Computed values

- bare Cu(110), reaction SiMe3(NMe2) → SiMe3* + NMe2* (dissociative adsorption), 1.08 nm² cell: rev-vdW-DF2//r2SCAN+rVV10 (remark: not checked against measurements) binding energy before reaction (negative if bound) -0.91 eV, energy of reaction, from isolated reactants to product -0.72 eV
- W(110) with 3.5×10¹⁴ cm⁻² F adsorbed on the terrace, etch step *WO2F + *F → WO2F2(g) (the W is an adatom, and takes F from the terrace), periodic surface cell, 1.13 nm² in area: RPBE//r2SCAN+rVV10 (remark: not checked against measurements; other bonds change too) ΔE_r for forming the separated products 2.40 eV, E_rxn to the adsorbed product state -0.08 eV, reaction energy of the product desorption step 2.48 eV
- amorphous form of In₂O₃, O atom (neighbours In at 2.10 Å (which has 5 O), In at 2.10 Å (5 O), In at 2.10 Å (5 O); 3.16 Å from the defect) at an O vacancy (charge +2; the missing O was bonded to 3 In; nearest metals In at 2.1 Å, In at 2.1 Å, In at 2.3 Å, In at 3.5 Å and In at 3.6 Å): r2SCAN with a full core hole (remark: such values missed their lab check; a learned potential made the glass; includes a lasting rearrangement of the glass) O K-edge XAS onset shift vs. the same atom in the defect-free structure 0.02 eV, shift of the intensity-weighted mean energy of the O K-edge absorption vs. the same atom with the defect absent 0.01 eV
- Hf₀.₅Zr₀.₅O₂ in the tetragonal P42/nmc structure with Y replacing 6.25% of the cations, charge-balanced by vacancies on 1.56% of the O sites, in-plane lattice fixed to the polar phase's (001) plane at -1% biaxial strain, most stable orientation of this phase, one Hf₁₅Zr₁₅Y₂O₆₃ special quasirandom structure: r2SCAN+rVV10 unit-cell volume per cation site 33.26 Å^3, σ_∥ (mean in-plane stress, tensile positive) -2.3 GPa
- first transition state in the aqueous cleavage of the Si-Si bond of SiH(OH)2-SiH3 (a cluster model of silicon) by OH⁻, 3 further explicit waters, etchant at 1 mol/L, associative path; at this point: Si-O forms and H transfer: ωB97M-V/SMD//B3LYP-D4 Si-Si Wiberg bond order (bond to the leaving group) 0.91, IAO atomic charge at the Si centre 1.22 e, IAO-derived partial atomic charge on the Si being displaced 0.30 e, Wiberg index for the partially formed Si-O bond 0.16
- the aqueous cleavage of the Si-H bond of Si(GeH3)2(OH)-H (a cluster model of SiGe) by F⁻, 3 further explicit waters, etchant at 1 mol/L, associative path: ωB97M-V/SMD//B3LYP-D4 (remark: this method missed its lab check; in ωB97M-V/SMD it lies below a neighboring minimum, so is no barrier from that side) G(TS3, 2 H transfers) − ΣG(isolated reactants) at 25 °C 83.6 kJ/mol
- Pt at the Cu/TiN coincidence phase boundary with (111) planes facing each other and N-terminated TiN, 0.66 nm² of interface per solute atom, surface cell ratio 4:3, relative rotation 30°, residual TiN strain -2.4% / -2.4%: RPBE (remark: the same calculation in r2SCAN missed its lab check; an idealized interface, with no sites tried inside the TiN) effect of solute on work of separation, per solute atom, Rice-Wang (positive = cohesion-enhancing, negative = embrittling), TiN-side fracture surface carrying the solute 2.70 eV
- gas-phase dissociation CoCp(CO)(NH3) → Co(CO)(NH3) + Cp: ωB97M-V//ωB97X-D3(BJ) (remark: not checked against measurements; the double hybrid and the other functionals disagree; a ground state's spin is unsure) BDE at 0 K 2.84 eV
- gas-phase dissociation FeCpH⁺ (rearranged) → FeH⁺ + Cp: ωB97M-V//ωB97X-D3(BJ) (remark: not checked against measurements) fragmentation energy at 0 K 3.53 eV
- stack of MoSe2, MoSe2 and WSe2 (bottom to top) in AbA BcB AbA stacking, stacking notation starts at the bottom, capitals mark anions, common in-plane lattice imposed on the layers: optB86b-vdW (remark: not checked against measurements) interlayer spacing between layers 1 and 2 from the bottom (nearest atomic planes) 3.166 Å, interlayer spacing between layers 2 and 3 from the bottom (nearest atomic planes) 3.179 Å
- wurtzite ZnO (No. 186), defect pair of a zinc vacancy and aluminum on the zinc site, charge 0, spin 1/2, about C1 symmetry, nucleus: O with 3 Zn at 2.00 to 2.01 Å, with the most spin: r2SCAN on HSE06 geometries (remark: in a test radical the isotropic part was over 25% off the all-electron value) isotropic hyperfine interaction with the oxygen-17 nucleus -68.3 MHz, oxygen-17 anisotropic hyperfine constant b, defined by A∥ = a + 2b -82.4 MHz
- Co(acac)2 → Co(CH₃C(O)CHC(CH₂)O)(acac) + H (all species adsorbed on Co(0001)), acac: acetylacetonate: harmonic transition-state theory on rev-vdW-DF2 (remark: this method missed its lab check on barriers; it probably has a faster way to split) log₁₀ of the forward rate constant k_f (s⁻¹) at 200 °C 10.5, log₁₀ of the forward rate constant k_f (s⁻¹) at 300 °C 10.9, log₁₀ of the forward rate constant k_f (s⁻¹) at 400 °C 11.2, log10 of the reverse reaction rate per site in s⁻¹ at unit coverages and 300 °C 7.0, log10 γ at 300 °C, γ = reaction probability per gas-surface collision 0.0